{"formula": "R3m InGaZnO₄ with 11.1% of the In atoms replaced by Si (1.4×10²¹ cm⁻³)", "case": "layered Ga/Zn ordering, periodically repeated neutral impurities, r2SCAN lattice of the pure host crystal, spin-orbit coupling not included", "xc": "TASK on r2SCAN geometries", "remark": "not checked against measurements", "valence-band shift ΔEv relative to the undoped crystal, aligned at the host cores [eV]": 0.018, "valence-band-edge spectral weight after doping [%]": 96, "projection of the VBM state onto Si [%]": 0.0, "doping-induced conduction band edge shift (aligned at the host cores) [eV]": -0.155, "spectral weight retained by the conduction band edge [%]": 98, "Si-projected weight of the conduction-band edge [%]": 1.5}
{"formula": "silicon (space group Fd-3m) with a substitutional nitrogen concentration of 1.5×10²¹ atoms/cm³ (3.12 at.%)", "case": "neutral dopants in a periodic supercell, lattice constants fixed at the undoped r2SCAN values, 3m site symmetry, without SOC", "xc": "LAK on r2SCAN geometries", "remark": "not checked against measurements; another form is close in energy, and other methods may prefer it", "valence-band shift ΔEv relative to the undoped crystal, aligned at the host cores [eV]": -0.043, "valence-band-edge spectral weight after doping [%]": 81, "projection of the VBM state onto N [%]": 3.3, "exchange splitting of the valence band maximum (minority minus majority spin) [eV]": -0.030, "doping-induced conduction band edge shift (aligned at the host cores) [eV]": -0.013, "spectral weight retained by the conduction band edge [%]": 56}